Au1 Mn1 N1 Ni2 (No. 123)
functional: DFT-r2SCAN
density of states at the Fermi level with spin-orbit coupling: 0.41 per eV per atom

Ca1 Mg1 Pd4 Sn2 (No. 166)
functional: DFT-r2SCAN
density of states at the Fermi level with spin-orbit coupling: 0.36 per eV per atom

In3 Sn2 Sr2 (No. 12)
functional: DFT-r2SCAN
density of states at the Fermi level with spin-orbit coupling: 0.47 per eV per atom

Fe1 Hf2 Pd9 (No. 123)
functional: DFT-r2SCAN
density of states at the Fermi level with spin-orbit coupling: 0.16 per eV per atom

Ba4Sb2N (I4/mmm)
functional: r²SCAN+rVV10
density of states at the Fermi level with spin-orbit coupling: 0.37 per eV per atom

Bi1 Sn3 Ti12 (No. 47)
functional: DFT-r2SCAN
density of states at the Fermi level with spin-orbit coupling: 0.78 per eV per atom

Ca5 Sn3 (No. 140)
functional: DFT-r2SCAN
density of states at the Fermi level with spin-orbit coupling: 0.86 per eV per atom

Ir1 Pt4 Rh5 (No. 123)
functional: DFT-r2SCAN
density of states at the Fermi level with spin-orbit coupling: 1.39 per eV per atom
cohesive energy E<sub>c</sub> including the spin-orbit interaction: 5.36 eV atom⁻¹

Au3 Ga1 Pd6 (No. 11)
functional: DFT-r2SCAN
density of states at the Fermi level with spin-orbit coupling: 0.53 per eV per atom

Ta14AuS2 (R-3)
functional: DFT-r2SCAN
density of states at the Fermi level with spin-orbit coupling: 0.68 per eV per atom

Bi1 Sb1 Sr1 (No. 11)
functional: r²SCAN+rVV10
density of states at the Fermi level with spin-orbit coupling: 0.16 per eV per atom

Ba2 In3 Pt1 (No. 8)
functional: DFT-r2SCAN
density of states at the Fermi level with spin-orbit coupling: 0.32 per eV per atom

Bi1 Mg2 Sc1 (No. 123)
functional: DFT-r2SCAN
density of states at the Fermi level with spin-orbit coupling: 0.69 per eV per atom

Cr3 Mn1 Te8 (No. 166)
functional: r²SCAN+rVV10
density of states at the Fermi level with spin-orbit coupling: 0.38 per eV per atom

Pd4InSb12 (Im-3)
functional: r²SCAN+rVV10
density of states at the Fermi level with spin-orbit coupling: 0.53 per eV per atom

Co1 Rh1 Ta1 Zn1 (No. 216)
functional: DFT-r2SCAN
density of states at the Fermi level with spin-orbit coupling: 0.33 per eV per atom
cohesive energy E<sub>c</sub> including the spin-orbit interaction: 5.13 eV atom⁻¹

Ir1 Mn2 O9 Ra3 (No. 166)
functional: r²SCAN+U
density of states at the Fermi level with spin-orbit coupling: 0.08 per eV per atom

Cr2 N1 Pt1 V1 (No. 123)
functional: DFT-r2SCAN
density of states at the Fermi level with spin-orbit coupling: 0.54 per eV per atom
cohesive energy E<sub>c</sub> including the spin-orbit interaction: 4.96 eV atom⁻¹

Al1 Au1 Hg2 Se4 (No. 121)
functional: r²SCAN+rVV10
density of states at the Fermi level with spin-orbit coupling: 0.002 per eV per atom

Nb1 Pd6 Ta1 (No. 25)
functional: DFT-r2SCAN
density of states at the Fermi level with spin-orbit coupling: 0.51 per eV per atom

Ge3 Sc1 Te6 (No. 11)
functional: r²SCAN+rVV10
density of states at the Fermi level with spin-orbit coupling: 0.16 per eV per atom

Pt1 Rh5 Ta6 (No. 71)
functional: DFT-r2SCAN
density of states at the Fermi level with spin-orbit coupling: 0.66 per eV per atom
cohesive energy E<sub>c</sub> including the spin-orbit interaction: 6.92 eV atom⁻¹

Y2PtGa (P4/mmm)
functional: DFT-r2SCAN
density of states at the Fermi level with spin-orbit coupling: 0.46 per eV per atom

MgNi9Sb2 (P4/mmm)
functional: DFT-r2SCAN
density of states at the Fermi level with spin-orbit coupling: 0.47 per eV per atom

Ba6PtAu2 (P21/c)
functional: DFT-r2SCAN
density of states at the Fermi level with spin-orbit coupling: 0.76 per eV per atom

Ir3PdSn4 (P2/m)
functional: DFT-r2SCAN
density of states at the Fermi level with spin-orbit coupling: 0.42 per eV per atom

Ag1 La2 Pt1 (No. 11)
functional: DFT-r2SCAN
density of states at the Fermi level with spin-orbit coupling: 0.84 per eV per atom

Au3 Ca1 Pd2 (No. 191)
functional: DFT-r2SCAN
density of states at the Fermi level with spin-orbit coupling: 0.27 per eV per atom

S8 Tl2 U3 (No. 12)
functional: r²SCAN+rVV10
density of states at the Fermi level with spin-orbit coupling: 0.14 per eV per atom

Pt1 Rb1 S3 U1 (No. 63)
functional: DFT-r2SCAN
density of states at the Fermi level with spin-orbit coupling: 0.42 per eV per atom

Pa1 Se6 Tl3 U2 (No. 12)
functional: r²SCAN+rVV10
density of states at the Fermi level with spin-orbit coupling: 0.44 per eV per atom

Au2 Mg1 Y1 (No. 225)
functional: DFT-r2SCAN
density of states at the Fermi level with spin-orbit coupling: 0.49 per eV per atom